First-principles data

* monoclinic CdMgS₄Zn₂ [Cm], (001) plane strained biaxially by +2.4%: r²SCAN volume 22.1 Å³/atom
* cubic HfIrYZn [F-43m]: HSE06 density of states within about 0.2 eV of the Fermi level 0.344 states/eV per atom, mean Fermi velocity 4.733 10⁵ m/s
* MgGa2Ge [P4/mmm]: r²SCAN (remark: doubtful: it relaxed to a cell whose proportions differ from the given one's by over 8%; without LO-TO splitting) highest zone-center phonon 239 cm-1
* tetragonal Mg₂P₄PbSi [I-4]: PBEsol lowest optical phonon at the zone centre (negative if imaginary) 80.24 cm⁻¹
* tetragonal AuCaSnZn₂ [I4mm]: vdW-DF3-opt1 density of states within about 0.2 eV of the Fermi level 0.422 states/eV per atom
* In3Te4 [R-3m], +1.5% uniaxial strain along [1-100]: HISS+SOC computed band gap 0.00 eV
* orthorhombic Sb₂SiZn [Pna2₁]: PBEsol (remark: without LO-TO splitting) highest zone-center phonon 346 cm-1
* Li2Sr2BrCl5 [P1]: PBEsol static dielectric constant 8.5